Simulation summary

crystal, symmetry, case, method, remark, result
hexagonal vanadium disilicide, P6₂22, at stoichiometry, RPBE + transition-state theory with r2SCAN vibrations, the same calculation in r2SCAN missed its lab check on diffusion in compounds; leaves out a mechanism that could be faster; a lower path may exist, "activation energy for net-transport (non-tracer) diffusion of whole formula units along the c axis at 300 °C 6.44 eV; lg(D∥c/(cm²/s)) for net, non-tracer transport of complete formula units, T = 100 °C -84.7; lg(D∥c/(cm²/s)) for net, non-tracer transport of complete formula units, T = 300 °C -54.4; lg(D∥c/(cm²/s)) for net, non-tracer transport of complete formula units, T = 400 °C -46.0"
"initially bare anatase TiO2(101), after replacing 0.9 O per nm² by 2 Br each", -, 1.16 nm² cell, RPBE//r2SCAN+rVV10, -, "change in the vacuum level from the unmodified surface, with potentials aligned deep in the slab 0.48 eV"
"Si(100)-(2×1), with one H on each dimer atom", -, surface Si atom (bonded to 4 Si; 1.2 Å below the surface's top heavy atom; one of 8 alike), HSE06 ΔSCF on r2SCAN+rVV10 geometries, -, vacuum-referenced Si 2p3/2 core-level binding energy calibrated against one experimental peak 103.94 eV; binding energy offset of the silicon 2p3/2 photoemission peak from the substrate's own peak 0.03 eV
gaseous SiCl(NMe2)⁻, -, "doublet, anion of: chloro(dimethylamido)silicon", ωB97X-D3(BJ), -, distance between Si and Cl 2.306 Å; distance between Si and N 1.790 Å; θ(Cl–Si–N) 98 °
"anatase TiO₂:La,F (1 La replacing Ti, 1 F replacing O, 8-formula-unit cell)", -, "stress-free Cm phase, most stable arrangement tested, ideal anatase frame with a ≤ b", LDA, "not checked against measurements; functionals give different space groups; the cell is polar, so this may be a frozen ferroelectric's response; includes local shifts around the defects", ionic dipole moment per unit volume from formal charges 7.7 μC/cm2
diamond (carbon), -, "C–As defect pair (Cᵢ–As_C), charge state 0, Cs symmetry", RPBE at r2SCAN's lattice, "the defect's name may not fit its relaxed structure; the defect has a further local mode, which wasn't calculated", carbon–carbon bond distance (shortest in the defect centre) 1.332 Å
GaN(0001) with three NH₂ and one NH₃ per four surface Ga atoms (one adsorbate on each), -, "band of the wag of NH2 bonded to Ga (mixed with the torsion of NH3 bonded to Ga; torsion of NH2 bonded to Ga; the 3rd highest in wavenumber of 3 such; 2 modes per cell), in-plane cell area of 1.0 nm²", r2SCAN+rVV10, not checked against measurements; the slab has an unscreened polarization field, absolute IR intensity A per cell (E-field perpendicular to the surface) 1.0 km/mol
cyclo[C(C)CHCHCHCH] adsorbed on Ru(0001), -, -, RPBE//rev-vdW-DF2, the same calculation in rev-vdW-DF2 missed its lab check, ΔEf [CH₄(g)/H₂(g) reference] 7.41 eV